Calculated properties

- Zn2CrAl3O8 in R-3m, no. 166: HISS theoretical widest gap in the density of states around EF 6.501 eV, theoretical energy gap between occupied and unoccupied states 6.501 eV, largest local spin magnetic moment μ_spin 2.628 μB